Formula	Symmetry	Functional	Magnetic moment per atom [Bohr magnetons per atom]
hexagonal NaCdP	P63/mmc	r2SCAN	0.00
tetragonal Zr2SiAsPo2	P-4m2	r2SCAN+rVV10	0.00
ZrSiAs	P4/nmm	r2SCAN	0.00
cubic MgAuIn	F-43m	PBEsol	0.00
tetragonal HgInGaTe4	I-4	r2SCAN	0.00
cubic LiMgHgGa	F-43m	r2SCAN	0.00
tetragonal CsRb(N3)2	P4/mcc	r2SCAN	0.00
ScOI	P21/c	r2SCAN+D4	0.00
orthorhombic Gd2SnO2Br4	Imm2	r2SCAN+rVV10	0.00
orthorhombic CaMg2GaN3	Imm2	r2SCAN	0.00
orthorhombic HgCl2	Pnma	r2SCAN+D4	0.00
monoclinic Cs3Cu2Zn2Te7	C2/m	r2SCAN+rVV10	0.00